* second transition state in the aqueous cleavage of the Si-O bond of Si(OH)3-OH by OH⁻, 6 further explicit waters, etchant at 1 mol/L, associative path; at this point: Si-O breaks and H transfer: B3LYP-D4/C-PCM Si-O distance (bond to the leaving group) 2.380 Å, magnitude of the imaginary frequency 186 cm-1
* amorphous Ga-Zn oxide (Ga:Zn = 5:1), Ga atom (neighbours O at 1.91, 1.95, 1.97, 1.97, 1.99 and 2.32 Å; nearest metal Ga at 2.80 Å; 2.36 Å from the defect) at interstitial H (charge +1; as a hydroxyl; nearest metals Ga at 2.3 Å, Ga at 2.4 Å, Ga at 2.7 Å, Ga at 2.9 Å and Ga at 3.1 Å): HSE06 ΔSCF on r²SCAN geometries (remark: not checked against measurements; a learned potential made the glass; without the cell's charged background, about 0.2 eV higher per unit of positive charge) core-level Ga 2p binding-energy shift (relative to its element's mean in the defect-free film) 0.06 eV
* gas-phase dissociative electron attachment e⁻ + Te(NH2)(NEt2) → Te(NH2)⁻ + NEt2: CCSD(T)//ωB97X-D3(BJ) (remark: not checked against measurements) thermochemical threshold energy at 0 K 0.29 eV
* amorphous indium gallium zinc oxide with an atomic ratio of In:Ga:Zn = 3:2:1, O atom (neighbours In at 2.02 Å (which has 5 O), In at 2.06 Å (5 O), In at 2.10 Å (6 O)), defect-free, quenched sample 7, 1 eV broadening, energy scale calibrated to ZnO's measured peak: r²SCAN with half a core hole (remark: such values missed their lab check; a learned potential made the glass) onset of the O K-edge absorption (where the cross-section reaches 0.25 Mb) 531.39 eV, centroid of the O K-edge absorption (over 528 to 548 eV) 538.57 eV, peak energy of the O K-edge absorption (1st of 4 peaks) 533.2 eV, peak energy of the O K-edge absorption (2nd of 4 peaks) 536.0 eV, peak energy of the O K-edge absorption (3rd of 4 peaks) 538.4 eV, peak energy of the O K-edge absorption (4th of 4 peaks) 543.8 eV
* silicon–hydrogen bond scission in Si(OH)₃-H on reaction with NH₂O⁻ under aqueous conditions, 3 further explicit waters, etchant at 1 mol/L, an alternative to the lowest path found, associative path: PBE0-D3(BJ)/SMD//B3LYP-D4 (remark: this method missed its lab check) Gibbs energy barrier at 25 °C (largest rise from the reactants or any minimum reached first) 74.0 kJ/mol
* gaseous Re(C5HMe4)O3 (C5HMe4 has SMILES Cc1c(C)c(C)[cH-]c1C), from the crystal with space group P21/c: rev-vdW-DF2 dipole moment 6.33 D, lowest harmonic wavenumber 28 cm-1, mean Re-O bond length 1.747 Å, mean Re-C bond length 2.426 Å
* the reaction HfH(NH)Cl* → Hf(NH)Cl* + H* on Hf/N-terminated HfN(100): rev-vdW-DF2 (remark: this method puts whole depositions too far uphill) reaction energy (each species adsorbed separately) 0.48 eV
* monoclinic zirconium(IV) oxide (P2₁/c), Ta-on-Zr substitution paired with an Y-on-Zr substitution, in its lowest form at each charge: DD-r²SCAN (remark: the supercell may bias an open shell's anisotropy; not checked against measurements) lowest principal value of the elastic dipole (positive if it expands the crystal) (charge +1, Fermi level at the valence band top) 1.4 eV, middle principal value of the elastic dipole (positive if it expands the crystal) (charge +1, Fermi level at the valence band top) 3.3 eV, highest principal value of the elastic dipole (positive if it expands the crystal) (charge +1, Fermi level at the valence band top) 4.7 eV
* monolayer boron phosphide on a polar monolayer of CuInP2Se6, 2×2 on 1×1 cells, the polar layer strained to fit, as the polar layer's dipole switches from away from boron phosphide to toward it: rev-vdW-DF2 (remark: not checked against measurements) change in the electrostatic potential step (vacuum above minus below) 0.622 V, change in the valence band offset (boron phosphide's edge minus the polar layer's) -0.269 eV, change in the conduction band offset (boron phosphide's edge minus the polar layer's) -0.410 eV, change in the mean electrostatic potential at boron phosphide's atoms relative to the polar layer's 0.297 V
* luzonite Ga3AlAs4 (P-43m), Rh on Ga's site, an ordered alloy: hybrid DFT (HSE06) (remark: unreliable, as a larger cell changes the relaxation energy greatly) relaxation energy (electron capture at charge 0) 0.20 eV, mean phonon energy (electron capture at charge 0) 25 meV
* amorphous ternary oxide containing indium and zinc in a mole ratio of 1 to 1, O atom (bonded to 4 In at 2.18 to 2.25 Å), defect-free, quenched sample 5: HSE06 on r²SCAN geometries (remark: such values missed their lab check; a learned potential made the glass) quadrupole coupling C_Q of ¹⁷O -2.56 MHz
* first intermediate in the aqueous cleavage of the Si-O bond of SiF₃-OSi(OSiH₃)₃ (a cluster model of SiO₂) by water (helped by H₃PO₄), 3 further explicit waters, etchant at 1 mol/L, associative path; at this point: adduct: ωB97M-V/SMD//B3LYP-D4 Si-O Wiberg bond order (bond to the leaving group) 0.69, intrinsic atomic orbital charge on the central Si 2.03 e, intrinsic atomic orbital charge on the leaving O -1.02 e
* missing In atom near the interface of Al₂O₃ on In₀.₅Ga₀.₅As(001) terminated by cations, 9.3 Å into the In0.5Ga0.5As from interface 2, the lower cation-terminated (001) face of In0.5Ga0.5As against Al2O3, at a site bonded to 4 As: hybrid DFT (HSE06) (remark: one site in one model; a metastable level; the defect moves or rebonds away from this site; not converged with the cell's size; this method missed its lab check; includes rebonding) vertical level above valence band of In0.5Ga0.5As (charge 0 to -1) 0.84 eV, relaxation energy after the vertical transition (charge 0 to -1) 0.60 eV, mass-weighted displacement ΔQ between the charge states (0/-1) 22.1 amu^½ Å
* AlN(101̄0) with all outermost Al and N atoms singly capped by F and H respectively, etch step *Al + *NH2 + HF(g) → *Al-F + NH3(g) (HF turning NH2 into NH3; once the site has reacted with 1 HF), 0.93 nm² cell: r²SCAN+rVV10 Al-F distance in the product between the atoms that were meant to bond 2.68 Å
* tetragonal hafnium(IV) silicate (HfSiO₄) (I4₁/amd), antisite Si on the Hf sublattice, net spin 0 μB at charge 0 and 1 μB at charge -1: hybrid DFT (HSE06) (remark: from an extrapolated curve; such barriers missed their lab check, and real ones can be far lower) classical capture barrier from the configuration-coordinate curves (electron capture at charge 0) 0.00 eV
* hexagonal molybdenum monophosphide (MoP) (P6̄m2), Li diffusion via vacancies, on Mo's site, paired with a vacancy of Mo: DFT (r2SCAN) (remark: not checked against measurements; a structure wasn't relaxed in its final electronic state) solute-vacancy binding energy (positive if they attract) 0.13 eV
* oxygen vacancy in amorphous In–Ga–Zn–O (In:Ga:Zn = 1:2:1), 171-atom sample no. 8: HSE06 + transition-state theory with r²SCAN prefactors (remark: a learned potential made the glass; not checked against measurements; corrected for the glass's own relaxation) log10 of the defect's diffusivity in cm²/s (charge +2, at 100 °C) -20.1, log10 of the defect's diffusivity in cm²/s (charge +2, at 200 °C) -16.2, log10 of the defect's diffusivity in cm²/s (charge +2, at 300 °C) -13.6, log10 of the defect's diffusivity in cm²/s (charge +2, at 400 °C) -11.8
* pristine bixbyite-type Y₂O₃(111), Cl atom (bonded to Mo, and to Y of the surface; Cl-Mo 2.42 Å, Cl-surface Y 3.08 Å) of intact adsorbed MoO2Cl2, coverage 0.52 per nm²: r²SCAN+rVV10 (remark: partly dissociated, with a bond stretched by over 18%; at best metastable, as a reacted form is lower) height above the adsorbate-free surface's top heavy atom 1.5 Å
* dried amorphous SiO2, with strained, exposed Si and 1.4 free OH per nm², C atom (in C3H8N; bonded to 3 H and N) of reacted Zr(NEtMe)4 (split into C9H24N3Zr (on O and Si) and C3H8N (on Si)), coverage 0.69 per nm²: r²SCAN ΔSCF on r²SCAN+rVV10 geometries (remark: not checked against measurements; one small patch, and a learned potential made the glass; the surface is metastable, as it has a lower form; other products may be lower) core-level C 1s binding-energy shift (relative to C bonded to 3 H and N in gaseous Zr(NEtMe)4, a mean over 4 such atoms) -0.40 eV, initial-state part of the C 1s shift (relative to C bonded to 3 H and N in gaseous Zr(NEtMe)4, a mean over 4 such atoms) 0.04 eV, final-state (screening) part of the C 1s shift (relative to C bonded to 3 H and N in gaseous Zr(NEtMe)4, a mean over 4 such atoms) -0.44 eV
* amorphous indium gallium zinc oxide with an atomic ratio of In:Ga:Zn = 10:1:1, In atom (bonded to 5 O; 2.89 Å from the defect) at interstitial H (charge +1; as a hydroxyl; nearest metals Zn at 2.5 Å, In at 2.8 Å, In at 2.9 Å, In at 2.9 Å and In at 3.0 Å): HSE06 on r²SCAN geometries (remark: such values missed their lab check, which had only other elements; a learned potential made the glass) quadrupole coupling C_Q of ¹¹⁵In 303 MHz
* Si(111) surface terminated by one H per top-layer Si, after replacement of 7.8 per nm² of the H by F, one impact of a neutral 50 eV Ar atom, incident along the normal, aimed at a point 0.1 Å from the highest Si atom, on a line that passes 0.10 Å from F 1.6 Å above the top and 0.10 Å from Si at the top, slab at 0 K, depths below the host's highest atom, negative above it: r²SCAN molecular dynamics (remark: one trajectory, not a mean) kinetic energy of the projectile (at 0.8 fs) 50.00 eV, kinetic energy of the projectile (at 5 fs) 49.85 eV, kinetic energy of the projectile (at 9.2 fs) 47.83 eV, kinetic energy of the projectile (at 13.5 fs) 34.90 eV, kinetic energy of the projectile (at 17.2 fs) 15.98 eV, kinetic energy of the projectile (at 20.7 fs) 5.04 eV
* the transition state for diffusion of H into the Si/Ti-terminated Ti5Si3(0001) surface, the most weakly bound atom of an adsorbed layer of 10.4 H atoms/nm² (5 per cell), with the others left on the surface, between its most stable site on the surface and that up to 2.15 Å deep: rev-vdW-DF2 (remark: the highest saddle may be that of a move along the surface; the saddle leads to a state with another adatom moved) height of H above the clean surface's top atoms 0.84 Å, distance from H to the nearest Ti 1.85 Å, distance from H to the nearest Si 2.19 Å, distance from H to the nearest H 2.27 Å, distance from H to the nearest other H of the layer 2.27 Å, Bader charge of H -0.52 e
* gaseous Li(MeCp), name: (methylcyclopentadienyl)lithium: G0W0@ωB97X-D3(BJ)//ωB97X-D3(BJ) (remark: not checked against measurements) binding energy of occupied level 14 (counted from the highest, with levels of like energy grouped) 23.3 eV, binding energy of occupied level 15 (counted from the highest, with levels of like energy grouped) 26.0 eV
* aqueous acid attack by H₃O⁺ on cluster-modeled GaN (GaCl₂(H₂O)-NHGa(OH)₂(H₂O)) with hydrolytic Ga-N bond rupture, 3 further explicit waters, etchant at 1 mol/L, hydrolysis: LC-ωPBE-D3(BJ)/SMD//B3LYP-D4 (remark: this method missed its lab check; the metal has fewer neighbors than in many solids, so may react far more easily than its film; the metal may hold too few waters; ωB97M-V's barriers on metals are below measured ones; forms with a further bridge, which can be much lower, were left out) Gibbs energy barrier at 25 °C (largest rise from the reactants or any minimum reached first) 77.5 kJ/mol, log10 of the Eyring rate per bond in s⁻¹ (25 °C, 1 mol/L of etchant) -0.8
* aluminium arsenide (AlAs), As-site vacancy paired with interstitial H, charge 0, atom: Al with 1 H at 1.84 Å and 3 As at 2.43 to 2.53 Å, 1.8 Å from the defect: DFT (r2SCAN) (remark: the vacancy's electrons may be shared out unevenly) Bader charge of Al (ground state) 1.97 e, change in the Bader charge of Al (from the perfect crystal) -0.02 e
* metal-insulator-metal stack (amorphous HfO₂, TaN(001) electrodes, O excess of 4.8 atoms/nm²), Ta atom (bonded to 1 H at 1.88 Å, 1 O at 2.06 Å and 5 N at 2.11 to 2.40 Å; bonded to the added H; 0.4 Å outside the electrode's outer plane) at H on O's site (1.9 Å into the amorphous HfO2 from the electrode's outer plane) in a stack: r²SCAN ΔSCF (remark: atoms' shifts narrowly missed their lab check; one small model of the interface; the stack has a lower, rebuilt form; includes a wider rearrangement of the stack; atoms move off their sites) core-level Ta 4f binding-energy shift (relative to the same atom without the defect) -0.52 eV
* gaseous Co(MeCp)(C4H6), name: (butadiene)(methylcyclopentadienyl)cobalt: ωB97M-V//ωB97X-D3(BJ) (remark: not checked against measurements; the double hybrid and the other functionals disagree) vertical ionization energy 6.70 eV, adiabatic ionization energy 6.31 eV
* amorphous In-Ga oxide (In:Ga = 3:1), O atom (bonded to 4 In; 3.87 Å from the defect) at interstitial H (charge -1; as a hydroxyl; nearest metals In at 2.6 Å, In at 2.6 Å, In at 3.0 Å, In at 3.0 Å and Ga at 3.2 Å): DFT (r2SCAN) (remark: such values missed their lab check; a learned potential made the glass; it may ionize in a larger cell; metals trap two of the electrons, and in HSE06 such forms are almost never as stable as charge +1; includes a lasting rearrangement of the glass) quadrupole coupling C_Q of ¹⁷O -2.73 MHz, field-gradient asymmetry η 0.43
* the product complex of the gas-phase ligand exchange WOF4 + Al(CH3)2Cl → WOClF3 + Al(CH3)2F, singlet: r²SCAN-D4//ωB97X-D3(BJ) (ωB97X-V for some structures) (remark: not checked against measurements) enthalpy at 298 K relative to the separated reactants -120.5 kJ/mol
* Sc–O bond cleavage in ScF₂(H₂O)-OSc(OH)₂(H₂O) (a cluster model of Sc₂O₃) by H₂O₂ in aqueous solution with the reagent's O–O bond left intact, 3 further explicit waters, etchant at 1 mol/L, a path on which the metal first binds the new group: ωB97M-V/SMD//B3LYP-D4 (remark: this method missed its lab check; the metal has fewer neighbors than in many solids, so may react far more easily than its film; the metal may hold too few waters; ωB97M-V's barriers on metals are below measured ones; forms with a further bridge, which can be much lower, were left out) Gibbs energy barrier at 25 °C (largest rise from the reactants or any minimum reached first) 49.6 kJ/mol, log10 of the Eyring rate per bond in s⁻¹ (25 °C, 1 mol/L of etchant) 4.1
* OH adsorbed on Ir(111) precovered with 6.8 CN per nm², 1.03 nm² cell: optB88-vdW//rev-vdW-DF2 (remark: the same calculation in rev-vdW-DF2 missed its lab check on clean surfaces; the layer rearranges into a higher form than its reference, and a lower one may exist; the search may have missed a lower arrangement of the layer) formation energy (against H2O(g) and H2(g)) 0.30 eV, change in adsorption energy from the clean surface (positive if weaker) 0.12 eV
* Pca2_1 Hf₀.₅Zr₀.₅O₂(001) ferroelectric capacitor with RuAl(110) top and bottom electrodes in short circuit, 8 cation planes thick, ordered alloy, CsCl-type RuAl strained to fit the film, abrupt single-domain model, polarization counted from cubic fluorite, with 1/2 O added and 1/2 H added for each outermost cation at its top interface, polarized away from the top interface: HSE06 band edges on the r²SCAN+rVV10 line-up (remark: this method missed its lab check) electron barrier (interface that the polarization points away from) 2.04 eV, electron barrier (interface that the polarization points toward) 2.13 eV, hole barrier (interface that the polarization points away from) 3.73 eV, hole barrier (interface that the polarization points toward) 3.64 eV